indium gallium aluminum phosphide (In2GaAlP4) in P-4m2 by DFT (r2SCAN) (remark: without LO-TO splitting) → top zone-centre optical mode 430 cm^-1
AlInLi2SeS3 in P1, under biaxial strain of -0.8% in the (001) plane by DFT-PBEsol (remark: without LO-TO splitting) → top zone-centre optical mode 426 cm^-1